DFT results

1. RuAl (Pm-3m), in shear on (123) along [-1-11], other stresses relaxed: r2SCAN meta-GGA (remark: past the first instability in r2SCAN) d(Ru–Ru) (most elongated Ru–Ru bond, shear strain γ = 21%) 3.348 Å, d(Ru–Ru) (most elongated Ru–Ru bond, shear strain γ = 24.5%) 3.412 Å, d(Ru–Ru) (most elongated Ru–Ru bond, shear strain γ = 26.2%) 3.448 Å, d(Ru–Ru) (most elongated Ru–Ru bond, shear strain γ = 28%) 3.489 Å
2. Ru (P63/mmc), relaxed [0001] tensile loading at a fixed hydrostatic pressure of 8 GPa, with the pressurized crystal as the stress and strain reference: r2SCAN meta-GGA (remark: past the first instability in r2SCAN) interatomic distance for the most elongated Ru–Ru neighbor pair under 25% tensile strain 3.034 Å